DFT results

PBEsol on HSE06 geometries run on zincblende silicon carbide, V_Si-V_C, 3C polytype, charge +1, spin 3/2, about C3v symmetry, nucleus: Si with 3 C at 1.86 to 1.87 Å, 3.78 Å from the atom with the most spin, mean of 3 alike (remark: a state with opposed spins is lower; not HSE06's ground state; the isotropic part lacks core polarization) finished: A_iso(²⁹Si) = -2.21 MHz, ²⁹Si anisotropic hyperfine parameter b (with A∥ = a + 2b) = -0.56 MHz
DFT-HSE06 run on silicon, Cr_i-C_Si, charge 0, spin 2, about Cs symmetry, nucleus: Si with 3 Si at 2.31 to 2.36 Å and 1 Cr at 2.39 Å, 2.39 Å from the atom with the most spin (remark: the isotropic part lacks core polarization) finished: A_iso(²⁹Si) = 42.8 MHz, ²⁹Si anisotropic hyperfine parameter b (with A∥ = a + 2b) = 4.28 MHz
PBEsol on HSE06 geometries run on β-Si3N4 (P63/m), N on Si's site, charge +2, spin 1/2, about Cs symmetry, nucleus: Si with 4 N at 1.73 to 1.76 Å, 3.34 Å from the atom with the most spin, mean of 2 alike (remark: the isotropic part lacks core polarization) finished: A_iso(²⁹Si) = 3.02 MHz, ²⁹Si anisotropic hyperfine parameter b (with A∥ = a + 2b) = -0.46 MHz
PBEsol on HSE06 geometries run on α-quartz silica (No. 154), N_O-Mg_Si, charge 0, spin 1/2, about C1 symmetry, nucleus: Si with 4 O at 1.60 to 1.71 Å, 2.87 Å from the atom with the most spin (remark: the isotropic part lacks core polarization) finished: A_iso(²⁹Si) = -4.29 MHz, ²⁹Si anisotropic hyperfine parameter b (with A∥ = a + 2b) = -2.22 MHz